Simulation summary

Compound & System & Functional & Remark & Average Bader charge on the bonded Si neighbours prior to recoil [e] \\
\hline
initially bare Si(100), with buckled dimers (p(2×2)), then modified (added Br: 6.8 per nm²) & recoil ejection of Br from the surface, kick along the outward normal to the Br atom, which has 1 Br-Si bond to the surface and is outermost, 1.18 nm² cell at 0 K & r2SCAN meta-GGA & Bader's method divides the host's own bonds unreliably & 0.59 \\